Computed values

Within AM05, NiPt2Fe in P4/mmm (remark: doubtful: it includes the strain energy of another functional's geometry) is found to have a mixing energy relative to Ni3Fe and Pt3Fe in the Pm-3m structure of -44.14 meV/atom.